Computed values

| compound | symmetry | case | method | result | observed |
|---|---|---|---|---|---|
| LaMoNaNiO6 | R3, No. 146 | element: Na | r2SCAN+U | theoretical band gap after complete Na removal 0.73 eV | - |
| KCrTi3O8 | Cm | - | r²SCAN | heat of formation -3.04 eV per atom | - |
| L12 IrMn3 | - | - | r²SCAN | maximum local moment m_max 3.74 Bohr magnetons; magnetization 0.78 T; spin polarization ratio at the Fermi energy (absolute value) 37 %; energy gain of the FM state over the most stable alternative spin configuration -399 meV per magnetic atom | ordered moment 2.6 μB (L12 (AuCu3 type), for Mn) |
| InLaTe2 | Pmmn, No. 59 | - | HSE06 | theoretical density 6.76 g/cc; formation energy ΔEcp relative to the most competing phases -1 meV atom⁻¹ | - |
| AsIn4P3 | I-42m, No. 121 | gap: G0W0, wavelength: 589, thickness: 500 | r2SCAN with independent particles and G0W0's gap, at long wavelengths | index of refraction n(λ → ∞) at the independent-particle level 3.12; static birefringence Δn (IPA) 0.000 | - |
| Ir2MgSe4 | Fd-3m, No. 227 | - | r²SCAN | theoretical VBM–CBM gap 1.12 eV | - |
| O5Rb2Zr2 | P-6m2, No. 187 | - | r²SCAN | theoretical VBM–CBM gap 2.66 eV | - |
| Rb2PtS2 | Immm | - | r2SCAN+rVV10 | G-modulus 22 GPa; Young's modulus E 55 GPa | - |